Crystal; Space group; lab value; Method; Remark; Result
cubic lead fluoride; -; transverse speed of sound 1.717 km/s (fluorite, single crystal, 300 K, Hill average of single-crystal constants, ultrasonic pulse), Debye temperature 218 K (β); PBEsol; doubtful; "transverse speed of sound in a polycrystal 1.742 km/s; elastic Debye temperature 226.9 K"
HfTiH4 (hafnium titanium hydride); P4/mmm; -; LDA; -; "transverse speed of sound in a polycrystal 2.061 km/s; elastic Debye temperature 353.3 K; energy of mixing from TiH2 and HfH2 in the I4/mmm structure 5.905 meV/atom"
HfZrNi2Sn2 intermetallic; P-4m2; -; PBEsol; -; "transverse speed of sound in a polycrystal 2.958 km/s; elastic Debye temperature 369.9 K"
SrSn3Te4 (strontium tin telluride); Pm-3m; -; PET-OMAD-S (machine-learned potential); -; "transverse speed of sound in a polycrystal 1.871 km/s; elastic Debye temperature 194.5 K"